First-principles data

Q: What does RPBE on r2SCAN geometries give for interstitial Ag in amorphous Ru₄₆W₂₈N₂₆ (relaxed from the largest voids, mean over sites) (remark: the same calculation in r2SCAN missed its lab check; a learned potential made the glass; the glass settled further at some sites; single hops understate the barrier to diffusion)?
A: The lowest single-hop migration barrier is 1.91 eV and the transition-state solution energy for the easiest hop, relative to bulk silver is 3.21 eV.